First-principles data

Within LAK on r²SCAN geometries, a Ga atom (neighbours O at 1.83, 1.86 and 1.87 Å; H at 1.58 Å; nearest metal Ga at 2.93 Å; 1.58 Å from the defect) at an O vacancy holding two H (charge 0; as two H on metals; the missing O was bonded to 3 Ga; nearest metals Ga at 1.9 Å, Ga at 2.0 Å, Ga at 2.1 Å, Ga at 3.7 Å and Ga at 3.9 Å) in amorphous indium gallium oxide with an atomic In:Ga ratio of 1:5 (remark: such values missed their lab check; a learned potential made the glass) is found to have a quadrupole coupling C_Q of ⁷¹Ga of -19.3 MHz and a field-gradient asymmetry η of 0.17.
Within r2SCAN, a Ga atom (bonded to 4 O; 3.39 Å from the defect) at an O vacancy holding one H (charge +1; as H on metal; the missing O was bonded to 3 Ga; nearest metals Ga at 1.7 Å, Ga at 2.3 Å, Ga at 2.5 Å, Ga at 2.9 Å and Ga at 3.3 Å) in amorphous gallium zinc oxide with an atomic Ga:Zn ratio of 5:1 (remark: such values missed their lab check; a learned potential made the glass; the sign means little, as η is near 1) is found to have a quadrupole coupling C_Q of ⁷¹Ga of -11.3 MHz and a field-gradient asymmetry η of 0.95.